{"formula": "hydroxyl-terminated monoclinic HfO2(-111) with 2.3 terminal and 2.3 bridged OH per nm²", "case": "band of the umbrella of CH3 bonded to C (one mode per cell) at the reacting site after the step O-H* + ZnEt2 → O-ZnEt* + C2H6, lateral cell size 1.3 nm²", "xc": "rev-vdW-DF2", "remark": "not checked against measurements; the product may have lower forms", "surface-normal component of the infrared intensity per cell [km/mol]": 0.3}
{"formula": "OH-terminated amorphous SiO2 (4.1 OH nm⁻²)", "case": "band of the O-H stretch of OH bonded to Si (2 modes per cell) at the reacting site before the step O-H* + SiMe2(NMe2)2 → O-SiMe(NMe2)2* + CH4, lateral cell size 1.5 nm²", "xc": "r2SCAN+rVV10", "remark": "not checked against measurements; one small patch, and a learned potential made the glass", "surface-normal component of the infrared intensity per cell [km/mol]": 65}
{"formula": "otherwise H-passivated Si(001)-(2×1) surface", "case": "band of the Ge-Cl stretch of Cl bonded to Ge (one mode per cell) at the reacting site after the step SiH2Cl2(g) → SiH2Cl* + Cl* (at neighbouring atoms of two dimers in one row (bare Ge and bare Ge)), lateral cell size 2.4 nm²", "xc": "GGA-PBEsol", "remark": "not checked against measurements; the product may have lower forms; rough, from few k-points", "infrared intensity per cell, sum of the two in-plane polarizations [km/mol]": 9.2}
{"formula": "(0001)-oriented β-Si3N4 with 6.0 NH2 and 6.0 NH surface species per nm²", "case": "band of the antisymmetric C-H stretch of CH3 bonded to C (2 modes per cell) at the reacting site after the step N-H* + Si(nPr)Cl3 → N-Si(nPr)Cl2* + HCl, lateral cell size 1.5 nm²", "xc": "GGA-PBEsol", "remark": "not checked against measurements; the product may have lower forms", "surface-normal component of the infrared intensity per cell [km/mol]": 16}
{"formula": "hydroxylated α-Al2O3(0001) with a bridging OH density of 15.3 nm⁻²", "case": "band of the Si-O stretch of O bonded to two Al and Si (one mode per cell) at the reacting site after the step O-H* + SiCl4 → O-SiCl3* + HCl, lateral cell size 1.4 nm²", "xc": "r2SCAN+rVV10", "remark": "not checked against measurements; the product may have lower forms", "surface-normal component of the infrared intensity per cell [km/mol]": 160}
{"formula": "hydroxylated MgO(111), with 13.1 bridging OH per nm²", "case": "band of the torsion of CH3 bonded to Si (mixed with the motion of the slab's own bonds; 2 modes per cell) at the reacting site after the step O-H* + SiMe3(NMe2) → O-SiMe3* + HNMe2, 0.9 nm² cell", "xc": "GGA-PBEsol", "remark": "not checked against measurements; the product may have lower forms; less sure, as it couples to atoms that were held; rough, from few k-points", "infrared intensity per cell, sum of the two in-plane polarizations [km/mol]": 24}
{"formula": "NH2/H-terminated AlN(10-10) (one NH2 on each surface Al, one H on each surface N)", "case": "band of the Mo-O stretch of O bonded to Mo (mixed with the bend of NH bonded to Al and Mo; the higher in wavenumber of 2 such; one mode per cell) at the reacting site after the step N-H* + MoO2Cl2 → N-MoO2Cl* + HCl, lateral cell size 0.9 nm²", "xc": "GGA-PBEsol", "remark": "not checked against measurements; the product may have lower forms", "surface-normal component of the infrared intensity per cell [km/mol]": 0.9}
{"formula": "(OH + H)/Ge(100)-(2×1) with one pair on every dimer and all pairs oriented alike along the row", "case": "band of the C-C stretch of CH3 bonded to C (mixed with the N-C stretch of CH3 bonded to N; the higher in wavenumber of 2 such; one mode per cell) at the reacting site after the step O-H* + Hf(NEtMe)4 → O-Hf(NEtMe)3* + HNEtMe, lateral cell size 1.3 nm²", "xc": "rev-vdW-DF2", "remark": "not checked against measurements; the product may have lower forms", "surface-normal component of the infrared intensity per cell [km/mol]": 2.0}
{"formula": "clean AlAs(110)", "case": "band of the symmetric C-H stretch of CH3 bonded to C (3 modes per cell) at the reacting site after the step AsH2C(CH3)3(g) → AsHC(CH3)3* + H* (at two bonded surface atoms (bare Al and bare As)), lateral cell size 1.4 nm²", "xc": "rev-vdW-DF2", "remark": "not checked against measurements; the product may have lower forms", "surface-normal component of the infrared intensity per cell [km/mol]": 46}
{"formula": "hydroxylated rutile SnO2(110), with 4.7 terminal OH and 4.7 bridging OH per nm²", "case": "band of the Sn-O stretch of OH bonded to Sn (mixed with the torsion of OH bonded to Sn; 6 modes per cell), 1.3 nm² cell", "xc": "GGA-PBEsol", "remark": "not checked against measurements", "surface-normal component of the infrared intensity per cell [km/mol]": 90}
{"formula": "hydroxylated (10-10) surface of wurtzite ZnO (3.0 terminal OH/nm², 3.0 bridging OH/nm², 3.0 H2O/nm²)", "case": "band of the bend of OH bonded to three Zn (mixed with the wag of OH2 bonded to Zn; the lower in wavenumber of 2 such; 4 modes per cell), lateral cell size 1.3 nm²", "xc": "rev-vdW-DF2", "remark": "not checked against measurements", "surface-normal component of the infrared intensity per cell [km/mol]": 14}
{"formula": "uncovered (110) face of molybdenum", "case": "band of the antisymmetric N-H stretch of NH2 bonded to two Mo (one mode per cell) at the reacting site after the step NH3 → NH2* + H* (NH3 dissociates at a bond to H), lateral cell size 1.1 nm²", "xc": "rev-vdW-DF2", "remark": "not checked against measurements; the product may have lower forms", "surface-normal component of the infrared intensity per cell [km/mol]": 0.0}